First-principles data

| compound | symmetry | method | result |
|---|---|---|---|
| La4BiSb2As | P2/m | r2SCAN+rVV10 | 450 nm reflectance 38 %; 550 nm reflectance 35 %; 633 nm reflectance 34 %; 650 nm reflectance 35 % |
| CuS3Br | Pmna | r2SCAN meta-GGA | mean atoms-in-molecules (AIM) charge on Cu 0.58 e; mean atoms-in-molecules (AIM) charge on S -0.01 e; mean atoms-in-molecules (AIM) charge on Br -0.55 e |
| K3MnO4 (potassium manganate(V)) | I-42m | r2SCAN+U | electron density-of-states effective mass 7.6 mₑ; effective density of states at the conduction band edge at room temperature 5.2e+20 cm⁻³; energy separation to the next conduction band of the same spin 0.00 eV; effective mass of a hole (m*h) 6.0 mₑ; valence band DOS mass 7.5 mₑ; valence band effective density of states Nv at room temperature 5.1e+20 cm⁻³ |
| Na2Pb2(CO3)3 | Amm2 | r2SCAN shifted to the HSE06 gap | absorption threshold for vertical transitions at α = 1 μm⁻¹ 5.39 eV; computed optical absorption onset relative to Eg 0.53 eV; absorption threshold for vertical transitions at α = 10 μm⁻¹ 5.62 eV; linear absorption coefficient (direct transitions, 589 nm) 0.00 per μm; η_max of an ideal 0.5 μm thick solar cell (direct transitions only) 0.0 % |
| Y8BiSb5 | I-4 | r2SCAN+rVV10 | compression modulus 69 GPa |
| Th2PuSe3 | P-3m1 | HSE06 hybrid DFT | computed Eg 0.0 eV |
| Co3Ni3Pt | P63/m | r2SCAN meta-GGA | net spin moment 1.2 μB per atom |
| Ce3(BO3)S3 | P-1 | r2SCAN meta-GGA | energy above the convex hull 0.0 meV atom⁻¹; atomization energy per atom 6.41 eV atom⁻¹; theoretical density 5.14 g/cm3 |
| Cr(NH3)3Br3 | P-1 | r2SCAN+U+rVV10 | electron density-of-states effective mass 5.1 mₑ; effective density of states at the conduction band edge at room temperature 2.9e+20 cm⁻³; energy separation to the next conduction band of the same spin 0.22 eV; E_CBM(opposite spin) − E_CBM 1.38 eV; effective mass of a hole (m*h) 4.2 mₑ; valence band DOS mass 4.9 mₑ |
| FePdSe4 | C2/m | r2SCAN+rVV10 | C44 48.1 GPa; C55 31.3 GPa; C66 11.3 GPa; C15 -18.3 GPa; C25 -2.6 GPa; C35 -24.9 GPa |
| TiVZn6 | P4/mmm | r2SCAN meta-GGA | nearest-neighbour bond length d(V–Zn) 2.71 Å; shortest Zn–Zn distance 2.71 Å; nearest-neighbour bond length d(Ti–Zn) 2.73 Å |
| CuOsCl6 | C2/m | r2SCAN+U+rVV10 | main component Vzz of the EFG tensor at Cu -12.2 ×10²¹ V/m²; EFG asymmetry parameter η at the Cu site 0.11; absolute value of eQV_zz/h at the copper nucleus 65.1 MHz; highest-frequency Cu NQR line 32.6 MHz |